Computed values

Within PBEsol, a (010)-oriented surface of AlGa$_2$Ru$_3$ (space group #65) (19.0 Å thick) is found to have a theoretical E$_{gap}$ of 0.00 eV. Se substituting for S in AuAg2S2 (space group I4/mmm) (1 in 10) was studied in r2SCAN-L (remark: doubtful: it includes the strain energy of another functional's geometry), where its energy of substitution equals 0.13 eV. Within HSE06, Te substituting for S (site 2 of 2) in Ag2B2S3Se (space group C2) (1 in 12) (remark: doubtful: it includes the strain energy of another functional's geometry) is found to have an energy of substitution of 1.22 eV. A (10$\bar{1}$0)-oriented surface of MAX-phase GaV$_2$C (12.6 Å thick) was studied in r²SCAN, where its E$_{surf}$ equals 3.10 J/m2. A neutral In vacancy (site 3 of 4) in In4Al3AsSb6 (space group Cm) (42-atom cell, from the pure elements) was studied in LDA (remark: doubtful: it includes the strain energy of another functional's geometry), where its formation enthalpy equals 2.41 eV. A titanium atom occupying a silicon lattice site in Mn5Si3-type Y$_5$Si$_3$ (substitution level 1/12) was studied in PBEsol, where its energy of substitution equals 3.53 eV. Cl substituting for S (site 3 of 3) in RbTlS5 (space group Cm) (1 in 20) was studied in LDA (remark: doubtful), where its theoretical width of the largest electronic gap close to E$_F$ equals 0.905 eV. Ru substituting for Ga in beta-GaS (space group P63/mmc) (1 in 16) was studied in r2SCAN+D3(BJ) (remark: doubtful: the moment doesn't fit the electron count, so bands are partly filled on this k-mesh), where its total magnetization of the cell equals 0.876 Bohr magnetons and its highest spin moment of any atom equals 0.536 Bohr magnetons.